DFT-r2SCAN gives an O atom (bonded to 1 In, 2 Ga and 1 Zn; 3.17 Å from the defect) at an O vacancy holding one H (charge -1; as H on metal; the missing O was bonded to 1 In, 1 Ga and 2 Zn; nearest metals Ga at 1.7 Å, Zn at 2.0 Å, Zn at 2.4 Å, In at 3.1 Å and Ga at 3.2 Å) in a-InGaZnO4 (remark: such values missed their lab check; a learned potential made the glass; it may ionize in a larger cell; metals trap two of the electrons, and in HSE06 such forms are almost never as stable as charge +1) a ¹⁷O C_Q of -2.31 MHz and an EFG asymmetry parameter η of 0.62. DFT-r2SCAN predicts that an O atom (bonded to 3 Ga; 3.03 Å from the defect) at an O vacancy holding one H (charge +1; as H on metal; the missing O was bonded to 3 Ga; nearest metals Ga at 1.7 Å, Ga at 2.5 Å, Ga at 2.6 Å, Ga at 3.6 Å and Ga at 3.6 Å) in amorphous Ga2O3 (remark: such values missed their lab check; a learned potential made the glass; includes a lasting rearrangement of the glass) has a ¹⁷O C_Q of 5.47 MHz and an EFG asymmetry parameter η of 0.29. LAK on r2SCAN geometries gives an O atom (bonded to 3 In and 1 Zn; 2.80 Å from the defect) at an O vacancy (charge +2; the missing O was bonded to 3 In and 1 Zn; nearest metals In at 2.3 Å, In at 2.4 Å, In at 2.4 Å, Zn at 2.7 Å and Ga at 3.6 Å) in amorphous InGaZnO_x (In/Ga/Zn molar ratio 4/1/1) (remark: such values missed their lab check; a learned potential made the glass; includes a lasting rearrangement of the glass) a ¹⁷O C_Q of -3.70 MHz.